{"compound": "MnIrBi3", "space_group": "Cmmm", "method": "optB86b-vdW", "near-Fermi-level density of states (DOS, window half-width ≈ 0.2 eV) [states/eV per atom]": 0.474, "spin polarization near E_F [%]": 7.49, "maximum site-projected spin moment [μ_B]": 3.883}